First-principles data

DFT-r2SCAN gives AuF2Li (space group R-3m) a density of states effective mass for electrons of 1.7 m_e, a Nc at 300 K of 5.3e+19 cm^-3, an E_CB2 − E_CB1 of 4.31 eV, a mh of 0.72 m_e, a m*_DOS,h of 3.1 m_e and a NV (300 K) of 1.3e+20 cm^-3. DFT-r2SCAN predicts that AlGaP2 (space group R3m) has a density of states effective mass for electrons of 1.3 m_e, a Nc at 300 K of 3.7e+19 cm^-3, an E_CB2 − E_CB1 of 0.18 eV, a mh of 0.51 m_e, a m*_DOS,h of 1.5 m_e and a NV (300 K) of 4.7e+19 cm^-3.